Simulation summary

KClF2 (R-3m) by r²SCAN -> electron effective mass 1.35 m₀
Ba2Ca4SeS5 (No. 12) by PBEsol+D3(BJ) (remark: doubtful) -> electron effective mass 0.41 m₀
RbHgBiBr3Cl3 (P1) by PBEsol -> electron effective mass 0.82 m₀
Ba2MgS2BrCl (I4mm) by WC -> electron effective mass 0.79 m₀
Cs3NbSe3Te (R3m) by r²SCAN -> electron effective mass 1.17 m₀
CsRb2LiF4 (No. 44) by r²SCAN+D3(BJ) -> electron effective mass 0.51 m₀
K2Li2TiS4 (C222) by r²SCAN+D3(BJ)+SOC (remark: doubtful) -> electron effective mass 1.90 m₀
Rb3AuI2 (No. 139) by r²SCAN -> electron effective mass 0.61 m₀
HfRuTe (No. 216) by LDA (remark: doubtful: the gap is so narrow that the bands may be inverted) -> electron effective mass 0.16 m₀
gallium niobate (GaNbO4) (No. 18) by LDA -> electron effective mass 1.06 m₀
Ba2SrAs2 (No. 164) by PBEsol (remark: doubtful: the gap is so narrow that the bands may be inverted) -> electron effective mass 0.36 m₀
Rb2SBr6 (No. 225) by PBEsol -> electron effective mass 0.32 m₀
Ba3SSe2 (No. 71) by r²SCAN-L (remark: doubtful) -> electron effective mass 0.45 m₀
K4AuI2Cl (P2/m) by PBEsol+D3 (remark: doubtful) -> electron effective mass 0.66 m₀
Na2CdI4 (No. 121) by r²SCAN -> electron effective mass 0.49 m₀
CsGaSe2 (No. 15) by r²SCAN+D3(BJ)-ATM (remark: doubtful) -> electron effective mass 0.69 m₀